First-principles data

* C13H20Br2O5 (P1): r2SCAN+rVV10 effective electron mass at 10° to the [01−1] direction 2.8 mₑ, electron mass in a direction 20° away from the perpendicular to the b–c plane 6.2 mₑ, effective electron mass at 3° to the [111] direction 32 mₑ
* C9H16O3 (P2_1): r2SCAN+rVV10 m_e*[010] 2.1 mₑ, electron effective mass along a 3.6 mₑ
* CuInSeS (Cc): r²SCAN electron effective mass in a direction tilted 14 degrees from the a axis 0.076 mₑ, m_e*[010] 0.078 mₑ, electron effective mass at 14° from c* 0.083 mₑ
* CaLa2Se4 (Cmcm): r2SCAN+rVV10 electron effective mass along a 0.38 mₑ, m_e*[010] 1.1 mₑ, m_e*[001] 2.4 mₑ